A sheet of MgSn5O6 (Pmm2) (1 layer) was studied in PBE+D3(BJ), where its electron effective mass equals 1.00 mₑ.
Within GGA-PBEsol, the (100) surface of AgAuPdSn (Pmn21) (4.7 Å film) is found to have a mean distance to the closest neighbouring atom of 2.794 Å, a z_max − z_min of the slab's atomic positions of 2.595 Å and a shortest interatomic distance d_min of 2.770 Å.